Simulation summary

Formula; Space group; System; Functional; Remark; Electric quadrupole interaction constant eQV_zz/h of O-17 [MHz]; net spin within the atom's Voronoi cell [electrons]
o-HfO2; #29; complex formed by an Al-on-Hf substitution and a N-on-O substitution, charge -1, spin 1/2, on the O site with 3 Hf at a mean 2.10 Å, about C1 symmetry, nucleus: O with 4 Hf at 2.12 to 2.27 Å, 2.91 Å from the atom with the most spin; r2SCAN on HSE06 geometries; the electron may be partly the host's own; -1.14; 0.020